DFT results

* α-MnTe(11-20) (P63/mmc, no. 194), 4.2 Å film: DFT (PBEsol) (remark: not the ground state) work function 4.8 eV [experiment: MnTe (P63/mmc): work function = 5.14 eV (film, UPS)]
* gamma-CMo(11-20) (P-6m2, no. 187), 8.7 Å film: DFT (PBEsol) work function 4.3 eV [experiment: CMo (phase not stated): work function = 3.8 eV]
* CoGeRuSi(110) (P4mm, no. 99), 8.8 Å film: rev-vdW-DF2 work function 4.9 eV
* rhombohedral Bi (R-3m), (0001) surface, 7.8 Å film: PBE+D3(BJ) work function 4.1 eV [experiment: Bi (R-3m): work function = 4.4 eV (average of many determinations)]
* HfSi, (100) thin film, about 10 Å thick, with Ti for the outermost Hf: DFT (PBE) work function 3.2 eV
* NiRuSi2(010) (Pmn21, no. 31), 10.9 Å film: DFT (r2SCAN) work function 4.6 eV
* MoSi6W2(100) (C2/m, no. 12), 7.8 Å film: DFT (PBEsol) work function 4.5 eV
* δ′-NbN (P63/mmc), (10-10) surface, 12.9 Å film: r²SCAN+rVV10 work function 3.8 eV [experiment: NbN (phase not stated): work function = 3.92 eV]